Computed values

* Ti5In2Si2 in Cmce: r2SCAN average volume per atom 17.5 Å³/atom
* Cs2U3HfO12 in R-3m: r2SCAN E(VB) − E(VB−1) 0.13 eV
* RbAlSiO4 in Pna21: r2SCAN average Bader charge of Rb 0.89 e, average Bader charge of Al 2.58 e, average Bader charge of Si 3.34 e, average Bader charge of O -1.70 e
* Sc4C2BiAs in P-6m2: r2SCAN electronic density of states at the Fermi level N(EF) 0.26 per eV per atom
* Ba3Sr2Pd in Immm: r2SCAN Ba 5p orbital occupancy per atom 6.0, occupied Ba 5p band centre relative to EF -14.44 eV, Pd 4d orbital occupancy per atom 9.7, occupied Pd 4d band centre relative to EF -3.03 eV
* LiCdIn2Cl5 in Cmc21: r2SCAN+rVV10 average Bader charge of Li 0.90 e, average Bader charge of Cd 1.21 e, average Bader charge of In 0.80 e, average Bader charge of Cl -0.74 e
* Cu2Co(AsO4)2 in P-1: r2SCAN+U Cu-site Vzz 18.3 ×10²¹ V/m², EFG asymmetry (Cu) 0.89, Cu quadrupolar coupling constant CQ (absolute value) 97.1 MHz, max. NQR freq. (Cu) 54.6 MHz, Co-site Vzz 7.64 ×10²¹ V/m², EFG asymmetry (Co) 0.69
* KLi2LaSb2 in P-3m1: r2SCAN+rVV10 shortest Li–Sb distance 2.76 angstrom, shortest La–Sb distance 3.33 angstrom, shortest K–Li distance 3.53 angstrom
* Ni3Pt12Zn in P4/mmm: r2SCAN shortest Ni–Pt distance 2.72 angstrom, nearest-neighbour Pt–Pt distance 2.72 angstrom, shortest Pt–Zn distance 2.73 angstrom
* Sr2PdRhO6 in C2/m: r2SCAN E_f -1.70 eV per atom
* Sc3IrO in Pm-3m: r2SCAN total DOS at the Fermi energy calculated with SOC 0.98 per eV per atom, atomization energy per atom with SOC 5.96 eV per atom
* Pt3Cu8 in C2/m: r2SCAN total DOS at the Fermi energy calculated with SOC 0.32 per eV per atom, atomization energy per atom with SOC 4.37 eV per atom
* V12PtGe3 in Pmmm: r2SCAN Ge 4p orbital occupancy per atom 3.3, occupied Ge 4p band centre relative to EF -3.72 eV
* PtSeO3 in P21/m: r2SCAN+rVV10 Pt 5d orbital occupancy per atom 8.3, band center ε_5d − E_VBM of occupied Pt states -1.83 eV, Se 4p orbital occupancy per atom 2.1, band center ε_4p − E_VBM of occupied Se states -6.13 eV, O 2p orbital occupancy per atom 4.7, band center ε_2p − E_VBM of occupied O states -4.74 eV
* MnGa2Br4Cl4 in C2/m: r2SCAN+U+rVV10 computed direct gap Eg^dir 3.45 eV
* pyrochlore Lu2Ru2O7: HSE06 computed E_gap 1.56 eV
* Sn3As2P in I4/mmm: r2SCAN As-site Vzz -0.23 ×10²¹ V/m², EFG asymmetry (As) 0.00, As quadrupolar coupling constant CQ (absolute value) 1.73 MHz, max. NQR freq. (As) 0.866 MHz, P-site Vzz 0.46 ×10²¹ V/m², EFG asymmetry (P) 0.00
* Y2Rh2ZnAl in Ibam: r2SCAN ρλ along the worst axis 29.1 ×10⁻¹⁶ Ω m²
* NbMnP in P-62m: r2SCAN lightness in the CIE L*a*b* color space 79, color coordinate a* 1, b* value 3, C* 3
* KPb2P5O15 in Pc: r2SCAN shifted to the HSE06 gap na(589 nm) 1.72, refractive index for 589 nm light polarised parallel to the b-axis 1.73, refractive index n for 589 nm light polarised normal to (001) 1.73
* BiFeSc2O6 in R3: r2SCAN+U size of the spin moment per iron atom with spin-orbit interaction included 4.00 μ_B
* Na2MoO3(SeO3) in P213: r2SCAN energy above the ground-state hull 0.0 meV atom⁻¹, atomisation energy per atom 4.55 eV per atom, theoretical density 3.63 g/cm^3
* Ti5Ru6Zn in Immm: r2SCAN average Bader charge of Ti 1.44 e, average Bader charge of Ru -1.23 e, average Bader charge of Zn 0.18 e
* Bi2MgAlO6 in P21/c: r2SCAN fractional change in magnetic moment per fractional change in volume 12.6, bulk modulus 155 GPa
* ScRhIr6 in Fm-3m: r2SCAN average Bader charge of Sc 1.63 e, average Bader charge of Rh 0.15 e, average Bader charge of Ir -0.30 e
* BiNi2SnO6 in R3: HSE06 computed direct gap Eg^dir 1.16 eV, computed band gap including spin-orbit coupling 0.76 eV
* BaYMn2O5 in P4/mmm: r2SCAN+U (remark: metallic, and in good metals electrons carry most of the heat) ratio of bulk to shear moduli (K/G) 1.82, speed of longitudinal sound waves 6.36 km s⁻¹, transverse sound velocity 3.58 km s⁻¹, average elastic wave velocity vm 3.98 km s⁻¹, Debye temperature 503 K, minimum lattice thermal conductivity κ_min 1.4 W/(m K)
* CsAg2ReBr8 in P-1: r2SCAN+rVV10 Re-site Vzz 10.5 ×10²¹ V/m², EFG asymmetry (Re) 0.32, Re quadrupolar coupling constant CQ (absolute value) 491 MHz, max. NQR freq. (Re) 145 MHz
* La2Pd2Al in Immm: r2SCAN electronic density of states at the Fermi level N(EF) 0.70 per eV per atom
* YIrP in P63/mmc: r2SCAN reflectance at 450 nm 40 %, reflectance at 550 nm 51 %, reflectance at 633 nm 50 %, reflectance at 650 nm 50 %
* Li3Ba2TaN4 in C2/c: r2SCAN bandgap (r2SCAN, SOC not included) 2.83 eV
* FrReBr6 in C2/c: r2SCAN+rVV10 plasma energy 0.81 eV, √⟨v_F²⟩ 1.24 ×10⁵ m/s, product of electrical resistivity ρ and carrier mean free path λ 99.4 ×10⁻¹⁶ Ω m², lowest Drude plasma frequency 0.44 eV, highest plasma frequency ωp in any direction 1.01 eV, ρ0λ along the best axis 63.8 ×10⁻¹⁶ Ω m²